Calculated properties

- orthorhombic Y5Si4 (Pnma), V_Y^{0} center, 4c position, (x, y, z) = (0.14, 0.25, 0.01), yttrium-rich environment: r2SCAN meta-GGA unrelaxed defect formation energy 2.22 eV, change in total magnetic moment -2.9 μ_B
- trigonal CuYTe2 (P3m1), Sb_Te center, Wyckoff 1c, x = 2/3, y = 1/3, z = 0.28, under growth conditions that most favour this defect: r2SCAN+rVV10 with HSE06 band edges ΔE_f(q = 0) with the Fermi energy at the VBM 1.18 eV, ΔE_f(q = -1) with the Fermi energy at the VBM 1.20 eV
- triclinic Ca3Cr3P4O16 (P-1), (100) facet, outermost layer Ca, subsurface O: r2SCAN+U surface formation energy 0.71 J m⁻²
- geikielite (MgTiO3) (R-3), F on O's site, in the growth that favours it most: r2SCAN with HSE06 band edges (remark: further charges may be stable) formation energy with the Fermi level at midgap -1.04 eV
- orthorhombic Ba5Si2N6 (P2_12_12_1), Al_Si center, Wyckoff 4a, (x, y, z) = (0.19, 0.38, 0.15), μ_i fixed by the compound's decomposition products: r2SCAN with HSE06 band edges ΔE_f(q = +2) with the Fermi energy at the VBM 0.54 eV, ΔE_f(q = 0) with the Fermi energy at the VBM 0.99 eV, ΔE_f(q = -1) with the Fermi energy at the VBM 1.69 eV
- θ-Al2O3 (C2/m), bromine interstitial migration, 1- charge state: HSE06 hybrid DFT (remark: In r2SCAN a form with the displaced host atom further from the guest, or the host further rearranged, lies up to 0.5 eV below the lowest compact form) migration barrier E_m in the [0 1 0] direction 1.32 eV
- tetragonal BeCu2SiSe4 (I-42m), V_Be center, at the defect's most favorable μ limit: r2SCAN with HSE06 band edges (remark: further charges may be stable) formation energy with the Fermi level at midgap -0.04 eV
- monoclinic CaSrBa2Se4 (P2/m), (10-1) facet, outermost layer Se, subsurface BaSr, from the bulk band edges: HSE06 hybrid DFT electron affinity (EA) 1.99 eV
- rhombohedral PtSr4O6 (R-3c), (11-20) facet, outermost layer 2 Sr, subsurface 2 O: r2SCAN meta-GGA surface formation energy 0.92 J m⁻²
- orthorhombic AgBaP3O9 (P2_12_12_1), Sr_Ag center, at the defect's most favorable μ limit: r2SCAN with HSE06 band edges (remark: further charges may be stable) ΔE_f(q = +1) with the Fermi energy at the VBM -0.80 eV
- Cu2Ga2TeS3 (C2), (11-1) surface, ending in Cu over 2 S, from the bulk band edges: r2SCAN meta-GGA E_vac − E_VBM 5.18 eV
- C (Fd-3m), Bi migration by the vacancy mechanism, diamond-cubic, on C's site, paired with a vacancy of C, charge -1: r2SCAN meta-GGA (remark: r2SCAN's barrier changed by -0.99 eV from the smaller supercell to the larger, so it may not be converged in the cell's size) migration energy (E_m) for three-dimensional transport 10.45 eV, highest solute-jump saddle-point energy E_sp 10.45 eV
- monoclinic TiGe2O6 (C2/c), (100) facet, outermost layer O, subsurface Ti, from the bulk band edges: r2SCAN meta-GGA E_vac − E_VBM 8.47 eV
- monoclinic Pd5Te (C2/m), V_Te^{0} center, tellurium-rich environment: r2SCAN meta-GGA (remark: ends as Pd on Te's site beside a vacancy of Pd) unrelaxed defect formation energy 2.94 eV, change in total magnetic moment 0.0 μ_B
- orthorhombic Nb2O14S3 (Pna2_1), V_O center, position 4a, x/a = 0.12, y/b = 0.65, z/c = 0.23: r2SCAN with HSE06 band edges zero-phonon line for hole capture in charge state +1 2.59 eV, lattice relaxation energy for hole capture by the +1 charge state 1.08 eV, average phonon energy ⟨ħω⟩ for hole trapping at a defect of charge +1 106 meV, lower bound on the Huang–Rhys factor S for hole capture in charge state +1 10.2, classical energy barrier for hole capture by multiphonon emission at charge +1 0.53 eV, peak emission energy E_em for hole capture at charge +1 (if radiative) 1.51 eV
- tetragonal Fe4Ca2KAs4F2 (I4/mmm), V_As^{0} center, 4e site (0, 0, 0.43), under As-rich conditions: r2SCAN meta-GGA (remark: Another defect let the crystal relax to a form that is 2 meV per atom lower, so the crystal may be unstable, though in a metal so small a gain may come from the sampling of k-points) unrelaxed defect formation energy 2.72 eV, change in total magnetic moment 0.0 μ_B
- orthorhombic Sc9Te2 (Cmc2_1), (010) facet, outermost layer Sc, subsurface 3 Sc: r2SCAN meta-GGA γ_avg 1.18 J m⁻², mean direction-averaged surface stress (tensile positive) 0.8 N/m
- rhombohedral IrCoCa3O6 (R-3c), (01-12) facet, outermost layer O, subsurface Ca, from the bulk band edges: r2SCAN meta-GGA E_vac − E_VBM 4.62 eV
- wurtzite GaN (P63mc), In on Ga's site next to interstitial Ga: HSE06 hybrid DFT (remark: the host may rearrange around In_Ga–Ga_i(-1); shallow levels aren't counted) minimum stable charge -1 e
- tetragonal NbLaO4, (112) facet, outermost layer O, subsurface 2 O, from the bulk band edges: HSE06 hybrid DFT electron affinity (EA) 2.32 eV
- CuAu-ordered Ga2AsP, H_i center: HSE06 hybrid DFT (-1/+1) defect level above the top of the valence band 1.13 eV, (-1/+1) defect level below the bottom of the conduction band 0.76 eV
- trigonal Mn2EuO8 (P-3m1): r2SCAN+rVV10 shortest Mn–O bond length 1.57 Å, shortest Eu–O bond length 2.34 Å
- MoxCr1−xSi2 (x = 0.238) (P6_222), randomly mixed alloy: r2SCAN meta-GGA average Mo–Si bond length 2.56 Å, average Cr–Si bond length 2.52 Å
- rhombohedral AgYTeS (R-3m), (10-14) facet, outermost layer S, subsurface Ag, from the bulk band edges: r2SCAN+rVV10 E_vac − E_VBM 5.25 eV